Computed values

Task: estimate the PBEsol result for double perovskite Ba2CaOsO6.
Answer: electronic DOS in a window of about ±0.2 eV centered on the Fermi energy 0.529 states/eV per atom, spin polarization ratio near the Fermi energy 63.99 % and maximum site-projected spin moment 1.002 μB

Q: What does PBEsol give for ZrTaPtZn (No. 99)?
A: The electronic DOS in a window of about ±0.2 eV centered on the Fermi energy is 0.917 states/eV per atom and the Fermi velocity averaged over the Fermi surface is 3.800 10⁵ m/s.

Task: estimate the LDA result for NaVSe2 (R-3m).
Answer: electronic DOS in a window of about ±0.2 eV centered on the Fermi energy 1.106 states/eV per atom, Fermi velocity averaged over the Fermi surface 0.902 10⁵ m/s, spin polarization ratio near the Fermi energy 99.63 % and maximum site-projected spin moment 1.825 μB

Task: estimate the PBE result for BaCuHfO4 (I4mm) (at 8 GPa) (remark: doubtful).
Answer: electronic DOS in a window of about ±0.2 eV centered on the Fermi energy 0.093 states/eV per atom

Q: What does PW91 give for Ta2Zr3Al (R32)?
A: The electronic DOS in a window of about ±0.2 eV centered on the Fermi energy is 1.073 states/eV per atom.

Task: estimate the PBEsol result for fcc Cu.
Answer: electronic DOS in a window of about ±0.2 eV centered on the Fermi energy 0.297 states/eV per atom, Fermi velocity averaged over the Fermi surface 10.96 10⁵ m/s, isotropic shear modulus μ (Hill approximation) 58.65 GPa, polycrystalline Young's modulus (Hill) 157.3 GPa, elastic constant C11 204.8 GPa and elastic constant C44 91.83 GPa
In the lab, it shows a shear modulus of 48.3 GPa (293 K, isotropic aggregate), a Young's modulus of 117 GPa (hard temper), a C11 of 168.3 GPa (fcc) and a C44 of 75.4 GPa (cubic, single crystal, 298 K).

Task: estimate the rSCAN result for a two-dimensional structure of AuGaSeTe.
Answer: electronic DOS in a window of about ±0.2 eV centered on the Fermi energy 0.583 states/eV per atom

Task: estimate the LDA result for NbWS2Se2 (No. 156).
Answer: electronic DOS in a window of about ±0.2 eV centered on the Fermi energy 0.457 states/eV per atom

Task: estimate the LDA result for rutile WO2 (No. 136).
Answer: electronic DOS in a window of about ±0.2 eV centered on the Fermi energy 0.249 states/eV per atom

Q: What does PBE give for Ag6ZnAl (P4/mmm) (on the lattice of Ag6ZnIn) (remark: doubtful: the k-mesh, or the interpolation on it, may be too coarse)?
A: The electronic DOS in a window of about ±0.2 eV centered on the Fermi energy is 0.317 states/eV per atom.

Q: What does SCAN give for a two-dimensional structure of TiSe2?
A: The electronic DOS in a window of about ±0.2 eV centered on the Fermi energy is 0.249 states/eV per atom.

Q: What does PBE give for ordered Hf0.5Ti0.5N (No. 123) (-0.5% (100) biaxial strain)?
A: The electronic DOS in a window of about ±0.2 eV centered on the Fermi energy is 0.395 states/eV per atom and the Fermi velocity averaged over the Fermi surface is 7.612 10⁵ m/s.